Crystal, Space group, Case, Method, Remark, Result
(010)-oriented Sr2Pd2Ga surface, C2/c, 11.9-Å-thick slab, hybrid DFT (HSE06), -, density of states within about 0.2 eV of the Fermi energy 0.454 states/eV per atom
CaMg5Cu2, Immm, "(100) surface, 10.2 Å film", DFT (r2SCAN), doubtful, density of states within about 0.2 eV of the Fermi energy 0.603 states/eV per atom
(001)-oriented WMo2Si6 surface, Fmmm, 20.3-Å-thick slab, DFT (PBEsol), -, density of states within about 0.2 eV of the Fermi energy 0.276 states/eV per atom
PdNi, P3m1, -, WC, -, density of states within about 0.2 eV of the Fermi energy 1.641 states/eV per atom; average Fermi velocity 2.234 10⁵ m/s; degree of spin polarisation around EF -71.27 %; largest local magnetic moment (spin contribution) 0.802 Bohr magnetons
(110)-oriented Hf2MnIr surface, P4/mmm, 4.5-Å-thick slab, hybrid DFT (HSE06), -, density of states within about 0.2 eV of the Fermi energy 0.463 states/eV per atom; degree of spin polarisation around EF 12.18 %; largest local magnetic moment (spin contribution) 3.912 Bohr magnetons
Ti3GaN, P4/mbm, -, optPBE-vdW, -, density of states within about 0.2 eV of the Fermi energy 0.769 states/eV per atom
(11-20)-oriented Ni3GeSi surface, P-6m2, 5.7-Å-thick slab, hybrid DFT (HSE06), -, density of states within about 0.2 eV of the Fermi energy 0.324 states/eV per atom
(001)-oriented Tl2WCl4Br2 surface, C2/m, 11.4-Å-thick slab, MS0, -, density of states within about 0.2 eV of the Fermi energy 1.155 states/eV per atom
MoCr, -, "(110) film, about 10 Å thick, with Ti for the outermost Cr", WC, -, density of states within about 0.2 eV of the Fermi energy 0.789 states/eV per atom
Mg2Ir3Sb, P-3m1, "(10-10) surface, 11.5 Å film", r2SCAN+SOC, -, density of states within about 0.2 eV of the Fermi energy 0.352 states/eV per atom
Ti2RuSi2, P4/mbm, -, DFT (PBEsol), -, density of states within about 0.2 eV of the Fermi energy 0.646 states/eV per atom; Voigt–Reuss–Hill shear modulus 107.3 GPa; Hill Young's modulus EH 269.9 GPa; C11 340.8 GPa; C12 152.0 GPa; C13 125.4 GPa
Ni5GeAs2, -, "(001) film, about 11 Å thick (on the ordered crystal's own axes), with Sb for the outermost As", HSE12s+SOC, -, density of states within about 0.2 eV of the Fermi energy 0.336 states/eV per atom
MgScNiCu, F-43m, -, DFT (PBEsol), -, density of states within about 0.2 eV of the Fermi energy 0.690 states/eV per atom; average Fermi velocity 5.255 10⁵ m/s; Voigt–Reuss–Hill shear modulus 41.31 GPa; Hill Young's modulus EH 108.7 GPa; C11 136.1 GPa; C12 79.75 GPa
Ag6Al, -, "(101) surface slab, thickness ≈ 9 Å, indexed as {771} in the underlying cubic cell", DFT (r2SCAN), doubtful, density of states within about 0.2 eV of the Fermi energy 0.290 states/eV per atom
(101)-oriented Ru2PtAl3 surface, P4/mmm, 5.7-Å-thick slab, DFT (PBEsol), doubtful, density of states within about 0.2 eV of the Fermi energy 0.707 states/eV per atom
Ag4Zn5Al, P4/mmm, -, DFT (LDA), -, density of states within about 0.2 eV of the Fermi energy 0.275 states/eV per atom
(110)-oriented Sr4Mg3Zn2 surface, C2/m, 8.5-Å-thick slab, DFT (r2SCAN), -, density of states within about 0.2 eV of the Fermi energy 0.920 states/eV per atom
(110)-oriented AuAg4Sn surface, Amm2, 7.7-Å-thick slab, hybrid DFT (HSE06), "doubtful: the cells may differ in a second way, such as a distortion that only some of them made, so their differences needn't come from the stated change", density of states within about 0.2 eV of the Fermi energy 0.281 states/eV per atom
(010)-oriented Rb4Hg2O surface, C2/m, 10.6-Å-thick slab, r2SCAN+D3(BJ)-ATM, -, density of states within about 0.2 eV of the Fermi energy 0.523 states/eV per atom
(0001)-oriented CaAu3Zn3 surface, P63/m, 8.4-Å-thick slab, DFT (PBEsol), -, density of states within about 0.2 eV of the Fermi energy 0.389 states/eV per atom
(100)-oriented YAu2Al2 surface, I4/mmm, 6.1-Å-thick slab, hybrid DFT (HSE06), -, density of states within about 0.2 eV of the Fermi energy 0.552 states/eV per atom
(100)-oriented Ta2Pd4Au3 surface, C2/m, 8.4-Å-thick slab, DFT (LDA), -, density of states within about 0.2 eV of the Fermi energy 0.524 states/eV per atom
(010)-oriented NbW surface, Amm2, 9.6-Å-thick slab, SOGGA, -, density of states within about 0.2 eV of the Fermi energy 1.048 states/eV per atom
(001)-oriented rock salt AmP surface, -, 14.0-Å-thick slab, MS-B86bl, -, density of states within about 0.2 eV of the Fermi energy 1.609 states/eV per atom; degree of spin polarisation around EF 99.95 %; largest local magnetic moment (spin contribution) 6.213 Bohr magnetons
La2PdCuGe2, P-6m2, "(11-20) surface, 4.3 Å film", hybrid DFT (HSE06), -, density of states within about 0.2 eV of the Fermi energy 0.756 states/eV per atom
(001)-oriented NaNdO2 surface, I41/amd, 5.3-Å-thick slab, DFT (PBEsol), -, density of states within about 0.2 eV of the Fermi energy 2.616 states/eV per atom; degree of spin polarisation around EF 100 %; largest local magnetic moment (spin contribution) 2.855 Bohr magnetons
Ag2AuVS4, I-42m, -, DFT (r2SCAN), -, density of states within about 0.2 eV of the Fermi energy 0.122 states/eV per atom
TaH2, Fm-3m, "(111) surface, 20.8 Å film", hybrid DFT (HSE06), -, density of states within about 0.2 eV of the Fermi energy 0.252 states/eV per atom
(101)-oriented rutile VO2 surface, -, 9.5-Å-thick slab, DFT (PBEsol), -, density of states within about 0.2 eV of the Fermi energy 0.373 states/eV per atom; degree of spin polarisation around EF 88.58 %; largest local magnetic moment (spin contribution) 1.119 Bohr magnetons
(100)-oriented MgLa2Co2 surface, P4/mbm, 10.9-Å-thick slab, rVV10, -, density of states within about 0.2 eV of the Fermi energy 0.805 states/eV per atom
(110)-oriented AuAg4 surface, I4/m, 9.1-Å-thick slab, DFT (PBEsol), -, density of states within about 0.2 eV of the Fermi energy 0.314 states/eV per atom
(110)-oriented ScHfRhZn surface, P4mm, 6.9-Å-thick slab, hybrid DFT (HSE06), -, density of states within about 0.2 eV of the Fermi energy 0.666 states/eV per atom